| Crystal | Space group | Theory | Calculated band-gap energy [eV] |
|---|---|---|---|
| ZrTi₂Sb | Cmcm, orthorhombic | r2SCAN | 0.00 |